r2SCAN+U predicts that CuMg30NiO32 (space group #123) has a field gradient Vzz (Cu) of 27.0 ×10²¹ V/m², a field gradient's asymmetry (Cu) of 0.00, a quadrupole coupling size (Cu) of 144 MHz, a highest NQR line (Cu) of 71.9 MHz, a field gradient Vzz (Ni) of 0.107 ×10²¹ V/m² and a field gradient's asymmetry (Ni) of 0.00.
r2SCAN meta-GGA predicts that half-Heusler TiIrSn has a plasma frequency of 3.07 eV, a rms Fermi velocity of 2.86 ×10⁵ m/s, a resistivity times mean free path of 17.2 ×10⁻¹⁶ Ω m² and a spin polarisation of current of -94 %.
HSE06 hybrid DFT predicts that PdCrF6 (space group #2) has a sizes of the largest moments within atomic spheres (Cr) of 2.36 μB and a sizes of the largest moments within atomic spheres (Pd) of 0.67 μB.
r2SCAN meta-GGA gives Nb2WMo8 (space group #12) a colour CIELAB (L*) of 82, a colour CIELAB (a*) of 0.00, a colour CIELAB (b*) of 0.00 and a colour CIELAB (C*) of 1.
r2SCAN+rVV10 gives C10H14N2O2S (space group P-1) a bulk modulus of 11 GPa.
r2SCAN meta-GGA predicts that Ta2SeS2 (space group #11) has an interband ε2 (3 eV) of 9.6 and an interband ε2 (5 eV) of 8.8.
r2SCAN meta-GGA gives Fe4Al3Si (space group #123) a states at the Fermi level of 0.38 per eV per atom.
r2SCAN+U gives Na3CrO4 (space group #4) a formation energy of -1.96 eV per atom.
r2SCAN+U gives Ba4MnRuO8 (space group #65) a mean Bader basin volume (Ba) of 23.1 Å³, a mean Bader basin volume (Mn) of 7.8 Å³, a mean Bader basin volume (Ru) of 9.7 Å³ and a mean Bader basin volume (O) of 13.3 Å³.
r2SCAN meta-GGA predicts that RbGaAs2O7 (space group #2) has an energy above hull of 0.0 meV/atom, a cohesive energy of 4.34 eV/atom and a density of 4.38 g/cm³.
r2SCAN meta-GGA predicts that La2Pd2Au3 (space group #12) has a bulk modulus of 101 GPa.
HSE06 hybrid DFT gives CsCeMo2O8 (space group #164) a calculated band gap of 2.98 eV.